Computed values

Formula  Case  Method  Remark  Result
Al/Ru-terminated (110) face of RuAl with one chlorine atom substituted at a top-layer aluminum site  Cl relaxes off the site  rev-vdW-DF2  -  h_Cl above the clean-surface top atomic plane 1.48 Å; Cl off-centering distance 1.77 Å; Cl–Ru NN distance 2.37 Å; partial charge on Cl from Bader analysis -0.46 e; maximum relaxation distance of any host atom 0.21 Å
Cl substituting for one Mo atom at a depth of 4.6 Å in Si-terminated hexagonal MoSi2(10-11)  Cl relaxes off the site  rev-vdW-DF2  a host atom moved far off its site  h_Cl above the clean-surface top atomic plane -3.55 Å; Cl off-centering distance 1.09 Å; Cl–Si NN distance 2.31 Å; Cl–Mo NN distance 2.49 Å; partial charge on Cl from Bader analysis -0.82 e; maximum relaxation distance of any host atom 1.46 Å
Si-terminated C54-TiSi2(111) with one Ti atom 4.7 Å below the surface replaced by Cl  axes a < b < c, Cl relaxes off the site  rev-vdW-DF2  the clean surface is partly reconstructed  h_Cl above the clean-surface top atomic plane -5.21 Å; Cl off-centering distance 1.01 Å; Cl–Si NN distance 2.29 Å; Cl–Ti NN distance 2.47 Å; partial charge on Cl from Bader analysis -0.86 e; maximum relaxation distance of any host atom 0.46 Å